Simulation summary

crystal & symmetry & system & method & remark & result \\
\hline
HF-induced Si–Si bond scission in the silicon model cluster Si(SiH$_{3}$)$_{2}$(OH)–SiH$_{3}$ in the aqueous phase & - & extra explicit waters: 4, etchant: 1 M, mechanism: associative & PBE0-D3(BJ)/SMD//B3LYP-D4 & this method missed its lab check; the change with temperature is unreliable & log10 of the Eyring rate per bond in s⁻¹ (80 °C, 1 mol/L of etchant) -2.7 \\
CsCl-type NiAl(110) with one adsorbed Ta atom per cell & - & 93 Å² surface cell & LAK + Boltzmann transport & the same calculation in r2SCAN missed its lab check on pure metals & diffuseness 1 - p of electron scattering (share of drift momentum lost, 0 if specular) 0.627; added resistivity times thickness per surface of a thick film (averaged over current directions) 8.73 μΩ cm nm; added resistivity times thickness per surface of a thick film (current along [001]) 5.65 μΩ cm nm; added resistivity times thickness per surface of a thick film (current along [1-10]) 11.83 μΩ cm nm; diffuse-scattering cross-section per defect 37.3 Å²; rise in resistivity times thickness over the clean surface's, scaled to one defect per nm² 5.19 μΩ cm nm \\
hydroxylated m-ZrO$_{2}$($\bar{1}$11) slab carrying 4.5 bridging OH per nm² & - & reaction [C4H10O3P]H* + Ru(EtCp)2 → [C4H10O3P]Ru(EtCp)* + EtCpH (Ru(EtCp)2 = bis(ethylcyclopentadienyl)ruthenium) at a full inhibitor layer of butylphosphonic acid (bound by BuPO3H2 + OH* → PC4H10O3* + H2O; 4.5 per nm²), surface cell area 1.33 nm², p = 10 Pa & transition-state theory on optB88-vdW//r²SCAN+rVV10 & not checked against measurements; the reference layer relaxed to a lower form; with estimated vibrations & Arrhenius activation energy of the reaction from the adsorbed state (250 °C) 3.00 eV; log10 of the rate constant of the reaction from the adsorbed state in s⁻¹ (250 °C) -16.4; log10 of the reverse rate constant in s⁻¹ (250 °C) 3.9; Arrhenius activation energy of desorption of the gaseous product (250 °C) 1.26 eV; log10 of the rate constant of desorption of the gaseous product in s⁻¹ (250 °C) 4.2; log10 of the reaction probability per collision (250 °C) -25.4 \\
β-Ga2O3 & C2/m & N on O's site, charge +2, spin 1/2, on the O site with 3 Ga at a mean 1.91 Å, about C1 symmetry, nucleus: Ga with 4 O at 1.79 to 1.96 Å, 2.8 Å from the atom with the most spin & r²SCAN on HSE06 geometries & - & quadrupole coupling eQVzz/h of ⁶⁹Ga 44.0 MHz; net spin on the atom (in its Voronoi cell) 0.000 electrons \\
second transition state in the aqueous cleavage of the Si-N bond of Si(NHSiH3)2(OH)-NHSiH3 (a cluster model of silicon nitride) by NH2OH (by its O) & - & 3 further explicit waters, etchant at 1 mol/L, associative path; at this point: H transfer & B3LYP-D4/C-PCM & - & Si-N distance (bond to the leaving group) 1.728 Å; magnitude of the imaginary frequency 1107 cm-1 \\
a-HfO$_{2}$ (6.7 OH/nm²) & - & methoxo(methyl)bis(methylcyclopentadienyl)hafnium adsorbed on a full inhibitor layer of acetylacetone (enol) (bound by Hacac + OH* → C5H7O2* + H2O; 3.3 per nm²), 1.19 nm² of surface per supercell & r²SCAN+rVV10 & not checked against measurements; one patch of a glass that a learned potential made & molecular adsorption energy (negative if bound) -0.74 eV \\
gaseous Ge(vinyl)4 & - & name: tetravinylgermane & ωB97X-D3(BJ) & - & zero-point energy 4.653 eV \\
rock-salt HfN & - & - & DFT-PBEsol & not checked against measurements & product ρλ of resistivity and mean free path (constant mean free path) 6.47 ×10⁻¹⁶ Ω m² \\
ZnEt2 adsorbed on fluorinated bixbyite Y2O3(111), with 3.1 bridging F per nm² & - & intact molecule, surface coverage 0.52 nm^-2 & r²SCAN+rVV10 & - & shortest bond from adsorbate C to surface Y 2.86 Å; shortest bond from adsorbate Zn to surface O 2.08 Å; largest change in Zn-C bond length on adsorption 0.073 Å \\
In$_{4}$AsP$_{3}$ & P$\bar{4}$3m, No. 215 & B substituting for P, atomically ordered alloy & r²SCAN+rVV10 & the spin is unsure & unpaired electrons (charge -1) 1; unpaired electrons (charge -2) 0.0; local moment on the B atom (charge -1, in its PAW sphere) 0.20 μB \\
bare Rh(111) & - & C atom (bonded to H, 2 C and Ru; C-C 1.41 to 1.43 Å, C-Ru 2.28 Å; one of 3 alike) of intact adsorbed Ru(EtCp)2, coverage 1.01 per nm² & r²SCAN+rVV10 & partly dissociated, with a bond stretched by over 18% & bond length C-H 1.08 Å; height above the adsorbate-free surface's top heavy atom 3.9 Å \\
ZnO & P6$_{3}$mc, No. 186 & (0001) intrinsic stacking fault of type I2 with an Cu interstitial, charge state +1 & DFT (r2SCAN) & not checked against measurements & segregation energy (on the lowest site in the fault, negative if bound, from the side of the polar fault on which the guest's energy is lower) -0.180 eV \\